DFT results

Calculations on vacancy-mediated migration of In in tantalum disilicide [P6_222] (substitutional on the Si site, paired with a Si vacancy, chemical potentials limited by the elemental phases or spontaneous vacancy formation, competing compounds neglected) with optB86b-vdW on r2SCAN geometries (remark: the same calculation in r2SCAN missed its lab check; diffusion in real samples may be far faster) yield an activation energy of diffusion with equilibrium vacancies (Ta-rich) of 1.95 eV and an activation energy of diffusion with equilibrium vacancies (Si-rich) of 2.63 eV. Calculations on Cu(acac)2* → Cu(CH3C(O)CHC(CH2)O)(acac)* + H* on Al-terminated θ-CuAl2(001) with 5.5 C2H5 nm⁻² preadsorbed (1.83 nm² cell, acac: acetylacetonate) with harmonic transition-state theory on optB88-vdW//rev-vdW-DF2 (remark: the same calculation in rev-vdW-DF2 missed its lab check on clean surfaces' barriers; the surface itself rearranges; the layer rearranges into a higher form than its reference, and a lower one may exist; an adsorbed state may be short-lived; it may split as it lands; may be too fast, as any rise to the separated fragments isn't counted) yield a log10 of the forward rate constant in s⁻¹ (200 °C) of 2.4, a log10 of the forward rate constant in s⁻¹ (300 °C) of 4.3 and a log10 of the forward rate constant in s⁻¹ (400 °C) of 5.6.